Calculated properties

r2SCAN meta-GGA run on cadmium magnesium oxide (CdMg3O4) [P-4m2], Cu_Mg center (site 2 of 2), 1 in 12 finished: theoretical width of the largest electronic gap close to EF = 0.768 eV, theoretical gap between the highest occupied and lowest unoccupied levels = 0.768 eV
PBE+D3(BJ) run on Sb4Se3Te3 [Pm], Pb_Sb center (site 5 of 8), 1 in 16 finished: theoretical width of the largest electronic gap close to EF = 0.480 eV, theoretical gap between the highest occupied and lowest unoccupied levels = 0.000 eV [experiment: undoped Sb2Se1.5Te1.5 (alloy): optical gap 0.09 eV (optical properties)]
HSE06@PBE run on indium gallium aluminum phosphide (InGaAlP3) [Imm2] finished: theoretical width of the largest electronic gap close to EF = 2.205 eV, theoretical gap between the highest occupied and lowest unoccupied levels = 2.205 eV
WC run on KZnLaH6 [P3m1] finished: theoretical width of the largest electronic gap close to EF = 1.459 eV, theoretical gap between the highest occupied and lowest unoccupied levels = 1.459 eV